GGA-PBEsol predicts that the (001) facet of KMnO4 (potassium permanganate) (space group Pnma) (thickness t = 3.7 Å) has an electron affinity of 5.27 eV.
HSE predicts that the (100) Pb2OF2 surface (space group P42/nmc) (thickness t = 12.3 Å) has a theoretical min. direct gap of 4.443 eV.
rev-vdW-DF2 predicts that a neutral Te vacancy (next to 3 Zr) in Hf4ZrS8Te2 (space group P3m1) (45-atom cell) has an average DOS within approximately ±0.4 eV of the Fermi level of 0.295 states/eV per atom.
BEEF-vdW gives a thin (101)-oriented layer of Ag2In (~8 Å slab cut parallel to the {610} planes of the cubic parent structure) a theoretical bandgap of 0.00 eV.